DFT results

According to r2SCAN+rVV10, stannous phosphite (space group Cc, no. 9) has a r.m.s. amplitude of vibration of phosphorus parallel to the a axis at 298 K of 0.097 Å, a P rms displacement from equilibrium along b, ⟨u_b²⟩^(1/2), at 298 K of 0.104 Å, an rms displacement of P along c at 298 K of 0.090 Å, a r.m.s. amplitude of vibration of oxygen parallel to the a axis at 298 K of 0.121 Å, an O rms displacement from equilibrium along b, ⟨u_b²⟩^(1/2), at 298 K of 0.126 Å and an rms displacement of O along c at 298 K of 0.111 Å. According to DFT-r2SCAN, MgCu₂SiSe₂S₂ (space group Fmm2, no. 42) has a r.m.s. amplitude of vibration of copper parallel to the a axis at 298 K of 0.131 Å, a Cu rms displacement from equilibrium along b, ⟨u_b²⟩^(1/2), at 298 K of 0.123 Å, an rms displacement of Cu along c at 298 K of 0.129 Å, a r.m.s. amplitude of vibration of magnesium parallel to the a axis at 298 K of 0.108 Å, a Mg rms displacement from equilibrium along b, ⟨u_b²⟩^(1/2), at 298 K of 0.113 Å and an rms displacement of Mg along c at 298 K of 0.132 Å. At the DFT-r2SCAN level, AlCdCuS₃ (space group Cm, no. 8) shows a r.m.s. amplitude of vibration of aluminum parallel to the a axis at 298 K of 0.095 Å, an Al rms displacement from equilibrium along b, ⟨u_b²⟩^(1/2), at 298 K of 0.095 Å, an rms displacement of Al along c at 298 K of 0.094 Å, a r.m.s. amplitude of vibration of sulfur parallel to the a axis at 298 K of 0.098 Å, a S rms displacement from equilibrium along b, ⟨u_b²⟩^(1/2), at 298 K of 0.100 Å and an rms displacement of S along c at 298 K of 0.097 Å. At the DFT-r2SCAN level, ZnInGaSe2S2 (space group C2) shows a r.m.s. amplitude of vibration of gallium parallel to the a axis at 298 K of 0.107 Å, a Ga rms displacement from equilibrium along b, ⟨u_b²⟩^(1/2), at 298 K of 0.096 Å, an rms displacement of Ga along c at 298 K of 0.110 Å, a r.m.s. amplitude of vibration of selenium parallel to the a axis at 298 K of 0.108 Å, a Se rms displacement from equilibrium along b, ⟨u_b²⟩^(1/2), at 298 K of 0.106 Å and an rms displacement of Se along c at 298 K of 0.106 Å.